Calculated properties

- silicon native-oxide cluster Si(OSiH3)2(SiH3)-H: Si-H cleavage by aqueous HF2⁻ with NH4⁺, 3 further explicit waters, etchant at 1 mol/L, its parts already together, associative path: LC-ωPBE-D3(BJ)/SMD//B3LYP-D4 (remark: this method missed its lab check; the change with temperature is unreliable) common logarithm of the transition-state theory (TST) rate per bond per second with 1 molar pre-associated etchant at 80 °C 1.5